Calculated properties

Compound	Case	Theory	Remark	Fermi level, counted upwards from the conduction band minimum, at which the ion takes two electrons and parts into a neutral O vacancy and a distant ion (charge +1) [eV]
fluorine substituting for oxygen in amorphous indium zinc oxide with In:Zn = 5:1	3-fold O site, pre-defect distances 1.86/1.98 Å to Zn and 2.04 Å to In	DFT-r2SCAN	a learned potential made the glass; not checked against measurements; one site in one model	0.50